Computed values

rev-vdW-DF2 gives Rh in place of one Si atom 2.7 Å below the Si-terminated hexagonal MoSi2(10-11) surface a Rh height above the topmost atoms of the clean surface of -2.55 Å, a displacement Δr of Rh from its nominal lattice site of 0.20 Å, a d<sub>min</sub>(Rh–Si) of 2.50 Å, a d<sub>min</sub>(Rh–Mo) of 2.58 Å, a net Bader charge of Rh of -0.80 e and a greatest distance moved by a host atom of 0.26 Å.